First-principles data

Q: What does rev-vdW-DF2 give for a 4-atom Au cluster on α-cristobalite SiO2(101) with 2.4 OSiMe3 and 2.4 OH per nm² (unreacted with the surface) (remark: the same calculation in r2SCAN+rVV10 missed its lab check; may include a change of the surface itself; an atom lies within the surface; the flat form isn't level)?
A: The relative energy of the upright or heaped isomer with respect to the flat-lying isomer is 0.07 eV.

Q: What does r²SCAN+rVV10 give for a 6-atom Mg cluster adsorbed on Si(111) whose top Si atoms each carry one CH3 (without surface reaction) (remark: this method missed its lab check; a larger cell may hold a lower, longer shape; the heaped form may be barely stable, or a saddle)?
A: The relative energy of the upright or heaped isomer with respect to the flat-lying isomer is -0.32 eV.

Task: estimate the PBEsol result for a 2-atom Au nanocluster on a single-layer 1T-SnS2 nanosheet (without surface reaction) (remark: the same calculation in r2SCAN+rVV10 missed its lab check).
Answer: relative energy of the upright or heaped isomer with respect to the flat-lying isomer 0.16 eV

Task: estimate the r²SCAN+rVV10 result for Sb_4 cluster on the clean InP(110) surface (without surface reaction) (remark: this method missed its lab check).
Answer: relative energy of the upright or heaped isomer with respect to the flat-lying isomer 0.43 eV

Task: estimate the rev-vdW-DF2 result for Fe_5 cluster on the clean GaAs(110) surface (without surface reaction) (remark: the same calculation in r2SCAN+rVV10 missed its lab check; a larger cell may hold a lower, longer shape; rests on an intact structure that is metastable against reacting with the surface; the heaped form may be barely stable, or a saddle; its magnetic state differs between methods; the flat form isn't level).
Answer: relative energy of the upright or heaped isomer with respect to the flat-lying isomer -0.49 eV

Task: estimate the RPBE result for a 5-atom Ni cluster on Pt(111) (unreacted with the surface) (remark: the same calculation in r2SCAN+rVV10 missed its lab check).
Answer: relative energy of the upright or heaped isomer with respect to the flat-lying isomer 0.70 eV

Task: estimate the HSE06+D3(BJ)//r²SCAN+rVV10 result for Zn_4/m-HfO2(-111) with 2.3 terminal OH/nm² and 2.3 bridging OH/nm² (without surface reaction) (remark: the same calculation in r2SCAN+rVV10 missed its lab check).
Answer: relative energy of the upright or heaped isomer with respect to the flat-lying isomer -0.17 eV